ordinary-density a-SiO2 from a bond-switching model, with one extra Ag atom, charge +1, mean over cells; RPA on r2SCAN's orbitals (remark: not checked against measurements; the glass is a bond-switching model; from 1 of 2 cells); E_m − E_m(r2SCAN) for migration 10 Å from the lowest site: 0.00 eV